Simulation summary

Task: estimate the r²SCAN result for monoclinic MnFeB8 (P2/m, no. 10).
Answer: average nearest-neighbor distance around Mn (CN = 12) 2.144 Å and average nearest-neighbor distance around Fe (CN = 12) 2.135 Å

Q: What does r²SCAN give for triclinic Ag14MnAu (P-1, no. 2)?
A: The average nearest-neighbor distance around Mn (CN = 12) is 2.888 Å.